Calculated properties

GGA-PBEsol predicts that Na2SnGeCl6 (R3) (-1% uniaxial strain along [1-100]) has a static dielectric constant κ of 11.0. GGA-PBEsol gives tetragonal Al6As5Sb (P-4m2, #115) (remark: doubtful) a static dielectric constant κ of 12.1. r²SCAN gives Cs2NaSbSe4 (I-42m) a static dielectric constant κ of 7.2. LDA predicts that cubic CsGaH4 (F-43m, #216) has a static dielectric constant κ of 5.1.